formula & space group & theory & result \\
\hline
monoclinic La2MnFeO6 & C2/m & r²SCAN+U & hole eff. mass (3° from bc-plane normal) 0.49 m0; effective hole mass along a direction tilted 3° from the c axis 2.1 m0; hole effective mass along [010] 2.9 m0 \\
YGaIrO6 & P-31c & r2SCAN & m_h* (ab plane) 2.5 m0; hole effective mass along c 2.9 m0 \\
monoclinic C18H12CoN2S2 & P21/c & r²SCAN+rVV10 & hole eff. mass (a direction) 0.92 m0 \\
monoclinic TbVO2(SeO3)2 & P21/m & r2SCAN & hole effective mass along [010] 0.59 m0; hole eff. mass (a direction) 1.0 m0 \\